Computed values

InGaZnO4 in a low-density amorphous state at 4.75 g/cm³, O atom (bonded to 1 In, 1 Ga and 1 Zn at 1.85 to 2.12 Å), pristine structure from quench run 4 by r2SCAN with semicore states (remark: such values missed their lab check; a learned potential made the glass) -> ¹⁷O NMR quadrupolar coupling parameter C_Q 5.86 MHz